DFT results

- surface reaction SiI$_{2}$CH$_{3}$* → CH$_{3}$* + SiI$_{2}$* on tetragonal MoSi$_{2}$(110) (Mo/Si termination): harmonic transition-state theory on RPBE//rev-vdW-DF2 log₁₀ of the forward rate constant k$_{f}$ (s⁻¹) at 200 °C -6.8, log₁₀ of the forward rate constant k$_{f}$ (s⁻¹) at 300 °C -3.4, log₁₀ of the forward rate constant k$_{f}$ (s⁻¹) at 400 °C -1.0, log10 of the backward rate constant in site⁻¹ s⁻¹ at 300 °C and unit coverages 5.4
- reaction Al(CH3)3* → Al(CH3)2* + CH3* on Al-terminated RuAl(100) precovered with 1.9 dmbd per nm², 1.61 nm² cell, dmbd: 2,3-dimethylbutadiene: harmonic transition-state theory on rev-vdW-DF2 (remark: this method missed its lab check on clean surfaces' barriers) log₁₀ of the forward rate constant k$_{f}$ (s⁻¹) at 200 °C 1.5, log₁₀ of the forward rate constant k$_{f}$ (s⁻¹) at 300 °C 3.6, log₁₀ of the forward rate constant k$_{f}$ (s⁻¹) at 400 °C 5.1, log₁₀ of the reaction probability per gas-surface collision at 300 °C, without blocking by the layer -6.7
- RhCl(CO)$_{2}$* → RhCl(CO)* + CO* on Cl-precovered (5.9 nm⁻²) Al/Rh-terminated RhAl(110), 1.01 nm² cell: harmonic transition-state theory on RPBE//rev-vdW-DF2 (remark: an adsorbed state may be short-lived; may be too fast, as any rise to the separated fragments isn't counted) log₁₀ of the forward rate constant k$_{f}$ (s⁻¹) at 200 °C 5.1, log₁₀ of the forward rate constant k$_{f}$ (s⁻¹) at 300 °C 6.3, log₁₀ of the forward rate constant k$_{f}$ (s⁻¹) at 400 °C 7.2
- loss of one H atom from adsorbed CH$_{3}$N to the surface, forming CH$_{2}$N* and H*, on Al-terminated Ni$_{2}$Al$_{3}$(10$\bar{1}$1): harmonic transition-state theory on rev-vdW-DF2 (remark: this method missed its lab check on barriers) log₁₀ of the forward rate constant k$_{f}$ (s⁻¹) at 200 °C 5.5, log₁₀ of the forward rate constant k$_{f}$ (s⁻¹) at 300 °C 6.8, log₁₀ of the forward rate constant k$_{f}$ (s⁻¹) at 400 °C 7.7, log10 of the backward rate constant in site⁻¹ s⁻¹ at 300 °C and unit coverages 6.1
- the reaction Rh(C2H4)2(acac)* → Rh(C2H4)2* + acac* on Rh(211) precovered with 7.9 O per nm², 1.78 nm² cell, acac: acetylacetonate: harmonic transition-state theory on rev-vdW-DF2 (remark: this method missed its lab check on clean surfaces' barriers; the surface itself rearranges; the barrier may be too high, as the path starts above the reactants' lowest state; the saddle has no imaginary mode on a rigid slab; the layer rearranges into a higher form than its reference, and a lower one may exist; DFT didn't follow the whole path; may be too fast, as any rise to the separated fragments isn't counted) log₁₀ of the forward rate constant k$_{f}$ (s⁻¹) at 200 °C -2.5, log₁₀ of the forward rate constant k$_{f}$ (s⁻¹) at 300 °C 0.2, log₁₀ of the forward rate constant k$_{f}$ (s⁻¹) at 400 °C 2.1
- reaction Ru(CH2CHCH2)2(cod)* + H* → Ru(CH2CHCH2)(cod)* + CH3CHCH2* on Ru(0001) precovered with 10.1 H per nm², 1.59 nm² cell, cod: 1,5-cyclooctadiene: harmonic transition-state theory on optB88-vdW//rev-vdW-DF2 (remark: the same calculation in rev-vdW-DF2 missed its lab check on clean surfaces' barriers; the search may have missed a lower arrangement of the layer; only an estimate, as no saddle converged; may be too fast, as any rise to the separated fragments isn't counted) log10 of the forward reaction rate per site in s⁻¹ at unit coverages and 200 °C 1.2, log10 of the forward reaction rate per site in s⁻¹ at unit coverages and 300 °C 3.5, log10 of the forward reaction rate per site in s⁻¹ at unit coverages and 400 °C 5.1
- reaction Ir(EtCp)(chd)* → Ir(cyclo[C(CHCH3)CHCHCHCH])(chd)* + H* on Ir(211) precovered with 7.7 NH per nm², 1.82 nm² cell, chd: 1,3-cyclohexadiene: harmonic transition-state theory on RPBE//rev-vdW-DF2 (remark: an adsorbate's ring lies on the surface, and has nearly left its metal; may be too fast, as any rise to the separated fragments isn't counted; the reactant is unbound in this method, so this means little) log₁₀ of the forward rate constant k$_{f}$ (s⁻¹) at 200 °C 1.9, log₁₀ of the forward rate constant k$_{f}$ (s⁻¹) at 300 °C 3.9, log₁₀ of the forward rate constant k$_{f}$ (s⁻¹) at 400 °C 5.3
- reaction MoO$_{2}$Cl* → MoOCl* + O* on Si-terminated Mo$_{3}$Si(110) precovered with 8.9 O per nm², 1.35 nm² cell: harmonic transition-state theory on optB88-vdW//rev-vdW-DF2 (remark: the same calculation in rev-vdW-DF2 missed its lab check on clean surfaces' barriers; the surface itself rearranges; the layer rearranges into a higher form than its reference, and a lower one may exist; the layer has a lower arrangement that the search missed; the barrier may be far too high, as the path may not begin at the reactant's lowest pose) log₁₀ of the forward rate constant k$_{f}$ (s⁻¹) at 200 °C 6.0, log₁₀ of the forward rate constant k$_{f}$ (s⁻¹) at 300 °C 7.2, log₁₀ of the forward rate constant k$_{f}$ (s⁻¹) at 400 °C 8.1